h-boron nitride, B_N + N_B antisite pair, charge: 0 by r2SCAN+rVV10 → formation energy of a close antisite pair 8.06 eV
1T-zirconium(IV) sulfide (space group P-3m1, trigonal), substitutional phosphorus on the sulfur site (PS) by r2SCAN+rVV10 with HSE06 band edges → transition level ε(-/3+) measured from the VBM 0.76 eV, transition level ε(-/3+) measured down from the CBM 0.91 eV